Calculated properties

Compound, Theory, Transition-state C–H bond length for the bond being broken [Å], "ν_imag of the transition state (magnitude, slab frozen) [cm^-1]", net QTAIM charge on the adsorbate in the transition state [e], ΔE_ZPE‡ for the forward reaction [eV]
the reaction CHCCCHO* → CHCCCO* + H* on Ir(100), rev-vdW-DF2, 1.42, 317, -0.53, -0.18
bond scission of adsorbed CCHCHCHCHC that gives CCHCHCHCC* and H* on platinum (111), rev-vdW-DF2, 1.44, 991, -0.26, -0.21